Computed values

Crystal & Space group & System & Functional & Remark & Result \\
\hline
Ge atom dissolved interstitially in amorphous W2N & - & largest interstitial voids as initial sites, relaxed, arithmetic mean over sites & PBEsol on r2SCAN geometries & the same calculation in r2SCAN missed its lab check; a learned potential made the glass; the glass settled further at some sites; single hops understate the barrier to diffusion & lowest single-hop migration barrier 1.92 eV; solution energy at the transition state of the lowest-barrier hop (bulk Ge reference) 2.19 eV \\
a-SiN:H ([H] = 20 at.%, cell composition Si44N62H26) & - & reaction Si-N + NH3 → Si-NH2 + H-N of one molecule with one Si-N bond, in the pre-reactive complex formed at one typical 1.72 Å bond, where the Si to be attacked has 4 N neighbours in the host and the leaving N binds 3 Si at 123° and 147° to that bond & r2SCAN+rVV10 & the glass is a bond-switching model & interatomic distance from the attacked Si center to the leaving-group N 1.71 angstrom; Si···N separation of the attacked centre and the guest molecule's N 6.03 angstrom; separation between the incoming molecule's N and the transferred H 1.02 angstrom; N···H distance (leaving atom to transferred atom) 5.79 angstrom \\
reaction Ir(Cp)* → Ir* + (Cp)* on Ir(211) & - & - & r2SCAN+rVV10//rev-vdW-DF2 & this method puts whole depositions too far uphill & reaction energy E_rxn, non-interacting separate adsorbates -0.06 eV \\
aqueous-phase Si–F scission of SiF3-F by H3PO4 & - & 3 extra explicit H2O, [etchant] = 1 M, associative pathway & ωB97M-V/C-PCM//B3LYP-D4 & this method missed its lab check; the change with temperature is unreliable & common logarithm of the transition-state theory (TST) rate per bond per second in 1 molar etchant at 80 °C 4.5; common logarithm of the transition-state theory (TST) rate per bond per second in 1 molar etchant at 160 °C 4.3 \\
rhodium–lead neutral-atom pair in isolation & - & most stable electronic state found, E = 0 for the dissociated atoms & scalar-relativistic Hartree-Fock & not checked against measurements & interatomic potential energy U(r) at r = 0.4 Å 8248.3 eV; interatomic potential energy U(r) at r = 0.45 Å 5763.0 eV; interatomic potential energy U(r) at r = 0.5 Å 4153.6 eV; interatomic potential energy U(r) at r = 0.6 Å 2317.2 eV; interatomic potential energy U(r) at r = 0.7 Å 1343.7 eV; interatomic potential energy U(r) at r = 0.8 Å 796.5 eV \\
reaction MoH2(EtCp)* → MoH(EtCp)* + H* on Mo(110) & - & - & harmonic transition-state theory on optB88-vdW//rev-vdW-DF2 & the same calculation in rev-vdW-DF2 missed its lab check on barriers & log10 k_fwd (s⁻¹) at 200 °C 10.6; log10 k_fwd (s⁻¹) at 300 °C 11.1; log10 k_fwd (s⁻¹) at 400 °C 11.4; log10(k_rev/s⁻¹) at 300 °C, per site at unit coverages 11.0 \\
elementary step Al(CH3CH(CH2)CH3)I2* → CH3CH(CH2)CH3* + AlI2* on Al3Ta(110) with Al termination & - & - & RPBE//rev-vdW-DF2 & no saddle was found on the path & E_a along the proposed path (from the adsorbed reactant) 0.26 eV; E_max of the proposed path vs. gas-phase reactant -0.71 eV \\
trimethylsiloxy-functionalized α-cristobalite SiO2(101) (2.4 OSiMe3 and 2.4 OH per nm²) with adsorbed HF & - & not dissociated, surface concentration 0.61E14 cm-2 & HSE06-D3//r2SCAN+rVV10 & not checked against measurements; one of several forms of this termination & adsorption energy, defined as E(adsorbate/surface) − E(surface) − E(free adsorbate) -0.61 eV \\
gaseous OsO2Cl2 & - & name: dichlorodioxoosmium & binary-encounter-Bethe (BEB) theory on Hartree-Fock orbitals with an ωB97M-V threshold & not checked against measurements; Hartree-Fock's electronic state may differ from DFT's & σ_ion (total, electron impact, 12 eV) 0.174 Å²; σ_ion (total, electron impact, 15 eV) 0.877 Å²; σ_ion (total, electron impact, 20 eV) 3.23 Å²; σ_ion (total, electron impact, 30 eV) 7.19 Å²; σ_ion (total, electron impact, 50 eV) 10.8 Å²; σ_ion (total, electron impact, 70 eV) 11.9 Å² \\
loss of one I atom from adsorbed SiH3I to the Si/Ti-terminated Ti5Si3(0001) surface, leaving SiH3* and I* & - & - & rev-vdW-DF2 & not checked against measurements; the program warned about an electronic state; an adsorbate has partly split & reaction energy E_rxn, non-interacting separate adsorbates -1.52 eV \\
gaseous SnFCl & - & name: chlorofluorotin & ωB97M-V without VV10//ωB97X-D3(BJ) & not checked against measurements & static isotropic electronic polarizability α_iso 7.99 Å3 \\
magnesium–niobium neutral-atom pair in isolation & - & most stable electronic state found, E = 0 for the dissociated atoms & scalar-relativistic Hartree-Fock & not checked against measurements & interatomic potential energy U(r) at r = 1.8 Å 5.810 eV; interatomic potential energy U(r) at r = 2 Å 2.998 eV; interatomic potential energy U(r) at r = 2.2 Å 1.550 eV; interatomic potential energy U(r) at r = 2.4 Å 0.852 eV; interatomic potential energy U(r) at r = 2.6 Å 0.394 eV \\
the gas-phase reaction RuCp2 + Si(OH)3(Si(OH)3) → Ru(Si(OH)3)Cp + Si(OH)3(cyclo[CHCHCHCHCH]) & - & second reactant: a molecular model of an oxygen vacancy, which is an Si-Si bond; surface modeled: silica & ωB97X-D3(BJ) & - & distance between the newly bonded Si and C atoms in the second product 1.88 angstrom; Mayer bond order (MBO) of the newly formed Si–C bond in the second product 0.95; partial atomic charge of silicon in the second product (Hirshfeld method) 0.52 e \\
HfZrO4 (hafnium zirconate) & #7 & F–N defect pair (FO–NO), atomically ordered alloy, global-minimum geometry for each charge state q & DD-r2SCAN & not checked against measurements & E(-/0) - E_VBM 5.82 eV; dε(0/-1)/dP, referenced to the VBM 20 meV/GPa; pressure coefficient of E_C − ε(0/-1) -6 meV/GPa \\
bare wurtzite ZnO(10-10) & - & etch step HBr(g) → Br (on 1 Zn) + H (on 1 O) (HBr splitting its H-Br bond, starting over Zn and O), 1.34 nm² cell & r2SCAN+rVV10 & - & vacuum-referenced highest occupied eigenvalue of the slab prior to the step -5.91 eV; vacuum-referenced lowest unoccupied eigenvalue of the slab prior to the step -4.68 eV; outward dipole moment of the cell with the products adsorbed, relative to the unreacted surface -0.40 e Å \\
gaseous GaCl3(CO) & - & name: carbonyltrichlorogallium & ωB97X-D3(BJ) & - & zero-point vibrational energy 0.300 eV; min. harmonic vib. freq. 55 cm^-1; largest harmonic wavenumber 2316 cm^-1 \\
organosilicate glass (SiCOH) with one methyl group to each Si (modelled as Si22C22O33H66) & - & one H2 molecule, at one cell's lowest site, centred 2.7 Å from the nearest atom of the undisturbed glass, closest contact H to H 2.54 Å & PBE0-D3(BJ) on r2SCAN+rVV10 geometries & not checked against measurements; the glass is a bond-switching model & gas insertion energy E_ins (w.r.t. the free gas, negative for binding) -0.12 eV \\
MgF2 (magnesium difluoride) & #136 & (101) face, structure type: rutile, slab thickness: 17.7 Å, surface cell: 1×1 (relaxed), atomic plane spacing at cut: 1.00 Å, termination: F (both sides) & r2SCAN & on a k-mesh that may miss the band edges & calculated energy gap of the slab with surface states taken into account 7.12 eV \\
glassy InGaZnO4 & - & O atom (bonded to 1 In and 2 Zn; 3.13 Å from the defect) at an O vacancy (charge +2; the missing O was bonded to 3 In and 1 Ga; nearest metals In at 2.2 Å, Ga at 2.2 Å, In at 2.4 Å, In at 2.9 Å and Zn at 3.5 Å) & HSE06 on r2SCAN geometries & such values missed their lab check; a learned potential made the glass & ¹⁷O quadrupole coupling constant (C_Q) -3.38 MHz \\
amorphous Al2O3 with 7.2 F atoms/nm² & - & Cl atom (in Cl3Hf; bonded to Hf; Cl-Hf 2.32 Å; one of 2 alike) of reacted HfCl4 (split into Cl3Hf (on F and O) and Cl (on Al)), coverage 0.90 × 10¹⁴ cm⁻² & r2SCAN ΔSCF on r2SCAN+rVV10 geometries & its lab check passed, but had no case like this; one small patch, and a learned potential made the glass; the surface is metastable, as it has a lower form; other products may be lower & binding energy E_b of the chlorine 2p3/2 level with respect to the vacuum level of the surface without adsorbates (calibrated to one measured line) 205.04 eV \\
amorphous In-Ga-Zn oxide (In:Ga:Zn = 1:2:1) & - & O atom (bonded to 2 In and 1 Ga; 2.79 Å from the defect) at interstitial H (charge -1; as H on metal; nearest metals Ga at 1.6 Å, Ga at 2.4 Å, Ga at 2.7 Å, Ga at 2.8 Å and Zn at 3.4 Å) & HSE06 on r2SCAN geometries & such values missed their lab check; a learned potential made the glass; usually not the lowest form at this charge & ¹⁷O quadrupole coupling constant (C_Q) 5.86 MHz \\
glassy Ga2O3 & - & H atom (nearest O at 1.005 and 2.96 Å; its O has Ga at 1.89 Å (which has 4 O), Ga at 2.05 Å (5 O)) at interstitial H (charge 0; as a hydroxyl; nearest metals Ga at 2.1 Å, Ga at 2.4 Å, Ga at 2.6 Å, Ga at 2.9 Å and Ga at 3.4 Å) & r2SCAN & a learned potential made the glass; this form is never the stable one in HSE06 & s-orbital spin population in the atom's PAW sphere 0.000 electrons \\
3C-carborundum & - & Zn-on-Si substitution (ZnSi), charge q = 0, 2S = 2 & r2SCAN & rough, as its spin state depends on the k-points & shortest Zn–C interatomic distance 1.97 angstrom; bond-stretching force constant k between Zn and its nearest C neighbor 9.0 eV/Å²; Zn–C distance (2nd to 4th nearest C atoms) 2.07 angstrom; Zn–C stretching force constant for the 2nd to 4th nearest C atoms 2.2 eV/Å² \\
interstitial H in amorphous Sn-Zn oxide (Sn:Zn = 1:1) & - & charge -1, with H bonded to Zn at 1.67 Å, Zn at 1.80 Å, and 2.46 Å from the nearest O & r2SCAN & a learned potential made the glass; this method's wavenumbers just missed their lab check & frequency of the highest harmonic H mode 1502 cm^-1; Bader atomic charge of H -0.45 e \\